Calculated properties

* BiCrCuO6Sc (space group Cm): PET-OMat-S (machine-learned potential) (remark: doubtful: the cell and its end members may not have kept one structure) mixing enthalpy with respect to C2/m CuBi2CrO6 and C2/m CuSc2CrO6 20.73 meV/atom